First-principles data

HISS run on O-decorated V_S near the interface between amorphous HfO₂ and monolayer WS₂, defect depth 1.5 Å from interface 1, host monolayer WS₂ (remark: one site in one model; not checked against measurements) finished: E_b(O) at constant q = 0 (vs. free O atom, E_b > 0 means bound) = 6.97 eV, E_b (>0 bound, free O atom reference) with E_F at the VBM of ML WS₂ = 6.97 eV, passivation energy relative to a free O atom (positive for binding), mid-gap Fermi level of monolayer WS₂ = 6.97 eV, binding energy relative to a free O atom, positive if bound, Fermi level at the conduction-band bottom of 1L WS₂ = 6.30 eV
HSE06 hybrid DFT run on Si dangling bond (backed by three N) after O addition, near the interface of Si₃N₄ on the polar faces of Al₀.₂₅Ga₀.₇₅N, amorphous Si₃N₄ on Al₀.₂₅Ga₀.₇₅N(0001̄) (N face), interface no. 2, 1.0 Å from the interface into the Si₃N₄ (remark: one site in one model; the site was built around H, so may be tight; a lower structure may be missing; the passivant also bonds to other atoms; not checked against measurements) finished: E_b(O) at constant q = 0 (vs. free O atom, E_b > 0 means bound) = 5.46 eV, E_b(O) at constant q = -1 (vs. free O atom, E_b > 0 means bound) = 7.81 eV, oxygen binding energy referenced to the isolated atom in the n-type limit (Fermi energy at the CBM of Al₀.₂₅Ga₀.₇₅N, positive if favorable) = 7.81 eV
r²SCAN+rVV10 run on Se vacancy–O complex near the amorphous Al₂O₃/monolayer WSe₂ interface, defect depth 1.6 Å from interface 1, host monolayer WSe₂ (remark: one site in one model; includes a wider rearrangement of the stack; an unsure charge correction; not checked against measurements) finished: E_b(O) at constant q = -2 (vs. free O atom, E_b > 0 means bound) = 7.57 eV, binding energy relative to a free O atom, positive if bound, Fermi level at the conduction-band bottom of 1L WSe₂ = 7.31 eV
HSE06 hybrid DFT run on As dangling bond (backed by one Al, one Ga and one In) with added O near the interface of Al₂O₃ on As-terminated In₀.₅Ga₀.₅As(001), 0.8 Å inside In₀.₅Ga₀.₅As from interface 2, where its bottom As-terminated (001) surface meets Al₂O₃ (remark: one site in one model; the carrier is trapped on other atoms nearby; the site was built around H, so may be tight; a lower structure may be missing; the passivant also bonds to other atoms; not checked against measurements) finished: E_b(O) at constant q = 0 (vs. free O atom, E_b > 0 means bound) = 5.90 eV
r2SCAN meta-GGA run on an N vacancy with added O near the interface of Al2O3 on Al0.25Ga0.75N(0001), 1.5 Å into the Al0.25Ga0.75N from interface 1, the Ga face, (0001), of Al0.25Ga0.75N against Al2O3 (remark: one site in one model; the defect moves or rebonds away from this site; a lower state of another sort isn't counted; not checked against measurements) finished: binding energy with respect to free atomic oxygen (positive if favorable) for a Fermi level at the Al₀.₂₅Ga₀.₇₅N valence band edge = 5.56 eV